ScSbSe (P4/nmm, no. 129) | r2SCAN | reflectance (450 nm) 36 % | reflectance (550 nm) 42 % | reflectance (633 nm) 39 % | reflectance (650 nm) 39 %
C₁₆H₈S₃ (Pmn2₁, no. 31) | r²SCAN+rVV10 shifted to the HSE06 gap | refractive index at 589 nm (along a) 2.72 | refractive index at 589 nm (along b) 2.21 | refractive index at 589 nm (along c) 1.79
C14 TiZn₂ | r2SCAN | interband ε2 (0.5 eV) 50 | interband ε2 (0.75 eV) 44 | interband ε2 (1 eV) 36 | interband ε2 (1.25 eV) 30 | interband ε2 (1.5 eV) 29 | interband ε2 (2 eV) 19
barium nickel scandium oxide BaNi₂Sc₈O₁₅ (Cmc2₁, no. 36) | HSE06 | sizes of the largest moments within atomic spheres (Ni) 1.69 μB